* BaPdTe [I41md], (110) surface, 11.4 Å film: HSE06 ionization energy 3.69 eV
* lead iodide [P3m1, No. 156], two-dimensional structure, 1 layer: MGGAC ionization energy 6.88 eV
* RbCrSe$_{2}$ (11$\bar{2}$0) [R$\bar{3}$m, No. 166], 7.6 Å film: HSE06 ionization energy 4.13 eV
* CuGeAsS (11$\bar{2}$0) [R3m, No. 160], 9.6 Å film: r²SCAN-L ionization energy 4.89 eV
* SrAu$_{2}$SnS$_{4}$ (010) [I222, No. 23], 7.6 Å film: HSE06 ionization energy 6.32 eV
* BaLaS$_{2}$F (100) [P4/nmm, No. 129], 4.2 Å film: PBEsol ionization energy 5.28 eV
* InAl$_{2}$As$_{3}$ (100) [Pmn2$_{1}$, No. 31], 6.2 Å film: r2SCAN ionization energy 5.52 eV
* LiBaGaP$_{2}$ (001) [C2/m, No. 12], 8.3 Å film: HISS+SOC ionization energy 3.53 eV
* tetragonal strontium tungstate (101), 9.8 Å film: r²SCAN+SOC ionization energy 6.15 eV
* CoAlCl$_{6}$, two-dimensional structure: HSE06 ionization energy 8.56 eV
* cadmium cyanamide (110) [I$\bar{4}$2d, No. 122], 13.8 Å film: LDA ionization energy 6.27 eV
* RaI$_{4}$ (100) [P$\bar{1}$, No. 2], 17.4 Å film: HSE06 ionization energy 6.28 eV